Simulation summary

Cs2NaAlCl6 [Fm-3m]; PBEsol; calculated E_gap: 4.08 eV
Y3ScIr4 [P4/mmm]; vdW-DF-cx; E_form: -0.88 eV atom⁻¹
SnAgSc2 [#225]; PBEsol; E_form: -0.53 eV atom⁻¹
Cu2GeS2Se [#44], (001) in-plane biaxial strain of +0.5%; PBEsol; near-Fermi-level density of states (DOS, window half-width ≈ 0.2 eV): 0.067 states/eV per atom; strain energy per atom: 0.281 meV per atom; avg. in-plane stress (+ = tension): 0.469 GPa
TiV2Ru [F-43m]; PBEsol; volume: 13.5 A^3/atom
Au5Mn [#189], at 9 gigapascals; HSE06; calculated E_gap: 0.00 eV
GaRhRuTa [#216], in the ZrRuRhGa lattice; LDA (remark: without LO-TO splitting); highest-frequency Γ mode without LO–TO splitting: 174 1/cm
TiRhAg2 [I4/mmm]; PBEsol+SOC; near-Fermi-level density of states (DOS, window half-width ≈ 0.2 eV): 0.422 states/eV per atom